DFT results

Task: estimate the PBEsol result for wurtzite AlN with B on 6.25% of the cation sites (stress-free, one quasi-random Al45B3N48 cell) (remark: the same calculation in r2SCAN+rVV10 missed its lab check).
Answer: optical permittivity perpendicular to c 4.60 and optical permittivity along c 4.83

Q: What does HSE06 give for wurtzite AlN with Ga on 4.17% of the cation sites and La on 4.17% of the cation sites (stress-free, one quasi-random Al44Ga2La2N48 cell) (remark: the same calculation in r2SCAN+rVV10 missed its lab check)?
A: The optical permittivity perpendicular to c is 4.38 and the optical permittivity along c is 4.52.

Q: What does r2SCAN give for wz-AlN:Ca,Hf with 8.33% Ca and 8.33% Hf as percentages of all cation sites (fully relaxed, single Al40Ca4Hf4N48 SQS) (remark: the same calculation in r2SCAN+rVV10 missed its lab check)?
A: The optical permittivity perpendicular to c is 4.58 and the optical permittivity along c is 4.81.

Q: What does r2SCAN give for wurtzite AlN doped with In (25% of all cation sites), with the dopants restricted to alternating c-planes (σ = 0, Al36In12N48 supercell) (remark: the same calculation in r2SCAN+rVV10 missed its lab check)?
A: The optical permittivity perpendicular to c is 4.77 and the optical permittivity along c is 5.01.